First-principles data

Calculations on La$_{2}$Mo$_{2}$NbO$_{12}$Tl (C2/c) (temperature: 300) with Boltzmann equation in PET-MAD, on a structure that the potential relaxed and DFT didn't yield a share of the lattice thermal conductivity that is tunnelling between modes at 300 K by the Boltzmann equation in a learned potential of 28.51 %, a share of the heat-carrying phonons' scattering that is by four-phonon collisions at 300 K by the Boltzmann equation in a learned potential of 9.0 %, a free path beyond which half of the heat is carried at 300 K by the Boltzmann equation in a learned potential of 10.7 nm, a lattice thermal conductivity along a at 300 K by the Boltzmann equation in a learned potential of 1.69 W/(m K), a lattice thermal conductivity along b at 300 K by the Boltzmann equation in a learned potential of 1.37 W/(m K) and a lattice thermal conductivity along c at 300 K by the Boltzmann equation in a learned potential of 1.33 W/(m K).